DFT results

Crystal	System	Method	Remark	O-Zr separation at the saddle point (bond formed in the reaction) [angstrom]	H-F separation at the saddle point (bond formed in the reaction) [angstrom]	r(H-O) at the TS, bond broken [angstrom]	Lower bound on the imaginary frequency of the transition state [cm-1]
fluorinated m-ZrO₂(-111) with 18.0 F/nm²	ligand transfer F* + Hacac → acac* + HF, which hands acac to a top Zr atom (originally bonded to 5 F and 3 O), 1.33 nm² cell	r2SCAN+rVV10	the starting site has a lower form; the surface is metastable, as it has a lower form	2.42	0.93	2.22	412